{"compound": "Y-substituted polar orthorhombic HfO2 with Y on 12.5% of cation sites and 3.12% of the O sites vacant to compensate it", "system": "(001) epitaxial film, biaxial strain of -2%, alloy modelled by one Hf28Y4O62 SQS, spatially uniform switching where the spacer layers turn polar and the polar layers turn into spacers", "method": "GGA-PBEsol", "remark": "not checked against measurements; includes an atom's hop to another site", "switching barrier [meV per formula unit]": 48.2, "energy of the reversed state relative to the start, with the dopants left in place [meV per formula unit]": 39.1, "spontaneous polarization (half the charge switched along c) [μC/cm²]": 46.4}